MoCrSe<sub>2</sub>S<sub>2</sub> [#187] | r2SCAN+rVV10 | average on-site force constant of Cr: 231 N/m | average on-site force constant of Mo: 394 N/m | average on-site force constant of Se: 145 N/m | average on-site force constant of S: 200 N/m
AlZr<sub>3</sub>N [#63] | r2SCAN | average on-site force constant of Zr: 187 N/m | average on-site force constant of Al: 122 N/m | average on-site force constant of N: 181 N/m
Ca<sub>3</sub>Si<sub>9</sub>B<sub>36</sub>C [#160] | r2SCAN | average on-site force constant of Ca: 105 N/m | average on-site force constant of Si: 281 N/m | average on-site force constant of B: 336 N/m | average on-site force constant of C: 463 N/m
Y<sub>2</sub>P<sub>4</sub>O<sub>13</sub> [#20] | r2SCAN | average on-site force constant of Y: 240 N/m | average on-site force constant of P: 1046 N/m | average on-site force constant of O: 381 N/m
SmKSe<sub>2</sub> [#166] | r2SCAN+rVV10 | average on-site force constant of K: 37 N/m | average on-site force constant of Sm: 116 N/m | average on-site force constant of Se: 85 N/m
InSiS3 [C2/m] | r2SCAN+rVV10 | average on-site force constant of In: 114 N/m | average on-site force constant of Si: 274 N/m | average on-site force constant of S: 148 N/m
half-Heusler NiHoSb | r2SCAN | average on-site force constant of Ho: 152 N/m | average on-site force constant of Ni: 93 N/m | average on-site force constant of Sb: 149 N/m
PbFCl-type SrBrF | r2SCAN | average on-site force constant of Sr: 93 N/m | average on-site force constant of Br: 51 N/m | average on-site force constant of F: 71 N/m
AgInTe2 [I-42d] | r2SCAN+rVV10 | average on-site force constant of Ag: 51 N/m | average on-site force constant of In: 113 N/m | average on-site force constant of Te: 109 N/m
SiH [#164] | r2SCAN+rVV10 | average on-site force constant of Si: 285 N/m | average on-site force constant of H: 107 N/m
BaPtAs<sub>2</sub>O<sub>8</sub> [#12] | r2SCAN | average on-site force constant of Ba: 75 N/m | average on-site force constant of Pt: 717 N/m | average on-site force constant of As: 737 N/m | average on-site force constant of O: 274 N/m
Y2MgVO6 [P21/c] | r2SCAN+U | average on-site force constant of Y: 218 N/m | average on-site force constant of Mg: 196 N/m | average on-site force constant of V: 381 N/m | average on-site force constant of O: 193 N/m
Cu<sub>2</sub>As<sub>2</sub>Se<sub>5</sub> [#12] | r2SCAN+rVV10 | average on-site force constant of Cu: 84 N/m | average on-site force constant of As: 142 N/m | average on-site force constant of Se: 104 N/m
NaMnO2 [Pmmn] | r2SCAN+U | average on-site force constant of Na: 75 N/m | average on-site force constant of Mn: 322 N/m | average on-site force constant of O: 190 N/m
SrAl2Sb2 [R-3m] | r2SCAN+rVV10 | average on-site force constant of Sr: 62 N/m | average on-site force constant of Al: 114 N/m | average on-site force constant of Sb: 112 N/m
ordered BeGe<sub>0.5</sub>Si<sub>0.5</sub>N<sub>2</sub> [#82] | r2SCAN | average on-site force constant of Be: 214 N/m | average on-site force constant of Ge: 504 N/m | average on-site force constant of Si: 576 N/m | average on-site force constant of N: 389 N/m
FeMnB<sub>3</sub> [#63] | r2SCAN | average on-site force constant of Mn: 177 N/m | average on-site force constant of Fe: 210 N/m | average on-site force constant of B: 257 N/m
delafossite ScAgO<sub>2</sub> [#166] | r2SCAN | average on-site force constant of Ag: 129 N/m | average on-site force constant of Sc: 238 N/m | average on-site force constant of O: 192 N/m
BaNd2CuO5 [P4/mbm] | r2SCAN | average on-site force constant of Ba: 85 N/m | average on-site force constant of Nd: 224 N/m | average on-site force constant of Cu: 250 N/m | average on-site force constant of O: 141 N/m
langasite-type TaGa<sub>3</sub>Sr<sub>3</sub>Si<sub>2</sub>O<sub>14</sub> | r2SCAN | average on-site force constant of Sr: 109 N/m | average on-site force constant of Ga: 368 N/m | average on-site force constant of Ta: 505 N/m | average on-site force constant of Si: 739 N/m | average on-site force constant of O: 272 N/m
MnNaAs [#129] | r2SCAN | average on-site force constant of Na: 31 N/m | average on-site force constant of Mn: 107 N/m | average on-site force constant of As: 110 N/m
MgCaF<sub>4</sub> [#15] | r2SCAN | average on-site force constant of Ca: 154 N/m | average on-site force constant of Mg: 187 N/m | average on-site force constant of F: 109 N/m
Zn<sub>2</sub>Dy [#74] | r2SCAN | average on-site force constant of Dy: 82 N/m | average on-site force constant of Zn: 81 N/m
FeAg<sub>2</sub>F<sub>5</sub> [#71] | r2SCAN+U | average on-site force constant of Ag: 58 N/m | average on-site force constant of Fe: 325 N/m | average on-site force constant of F: 101 N/m